Calculated properties

βII-Li₂FeSiO₄ / r2SCAN / maximum magnetic moment on an individual atom: 3.26 μ_B / μ_0M_s: 0.00 T / FM stabilisation energy against the most favourable competing order: -7 meV per magnetic atom